Crystal  Space group  Case  Theory  Remark  net spin moment [Bohr magnetons per atom]
tetragonal Sr2CoOsO6  -  -  SOGGA  -  0.42
V5CrPd2  P-4m2  -  PBEsol+SOC  doubtful  0.08
DyAgTe2  P-421m  -  PBEsol  -  1.23
Mn2FeB2  P4/mbm  -  LDA  -  0.77
MnTe2  P-3m1  sheet, 1 layer  r2SCAN+rVV10  -  1.03
TaCo4Al3  I4/mmm  (100)-oriented surface, film thickness 8.2 Å  r2SCAN+rVV10  -  0.35
RbCeSe2  R-3m  -  WC  -  0.25
RuNiPt4  Amm2  -  PBEsol  -  0.25
Sc2Co3In  P63/mmc  -  rev-vdW-DF2  doubtful  0.20
LaCoNiAs2  -  (100) film, about 8 Å thick, with Pr for the outermost La  PBEsol  -  0.31
YMnNiGe2  I-4m2  -  PBEsol  -  0.60
Mn2AlSi  I4/mmm  -  PBEsol+SOC  -  1.05
CrGeO4  I41md  (110)-oriented surface, film thickness 6.6 Å  BEEF-vdW  -  0.33
NpS  Fm-3m  -  MS-PBEl  -  2.02
La2CrGa6  Fm-3m  (110)-oriented surface, film thickness 9.4 Å  r2SCAN  not the ground state  0.42
NiCuF6  R-3  (11-20)-oriented surface, film thickness 9.7 Å  r2SCAN  doubtful  0.25
MnCoGe  P-62m  (10-10)-oriented surface, film thickness 15.8 Å  r2SCAN  -  1.63
Fe5Pt2Pd2Ni  P4mm  (110)-oriented surface, film thickness 3.7 Å  HSE12  -  1.93
MnSbS2Cl  Pnma  (010) surface, 5.7 Å film  r2SCAN  not the ground state  1.00
CrPt5  -  film, in (010) orientation,, t ≈ 12 Å, outermost Pt atoms replaced with Au  PBEsol  -  0.53
Co3Pt5  P4/mmm  (110)-oriented surface, film thickness 9.5 Å  HSEsol  doubtful: the cells may be in different spin or electronic states, so their differences needn't come from the stated change  1.04
Fe4Co3PtNi2  Amm2  (010)-oriented surface, film thickness 7.2 Å  PBEsol  -  1.80
Hf2Ti2Mn3Ir  Pmmm  -  PBEsol  -  0.14
Co2GaGe  Fm-3m  (110)-oriented surface, film thickness 8.1 Å  LDA  -  0.00
FeNiGe  P-62m  -  PBEsol  -  0.71
Rh2Co4Pt  R3m  -  r2SCAN  -  1.35
CaMnIrGe2  I-4m2  -  LDA  -  0.51
Co3RuNi2Ga6  I4mm  -  TM  -  0.06
Fe7InN2  Fm-3m  -  HSE06  -  1.82
CrSeI  P21/m  sheet, 1 layer  TM  -  1.00
PdRuF6  R-3  (10-10)-oriented surface, film thickness 7.2 Å  HSE06  -  0.20
SrRuOsO6  P312  (11-20)-oriented surface, film thickness 5.3 Å  mBEEF  -  0.00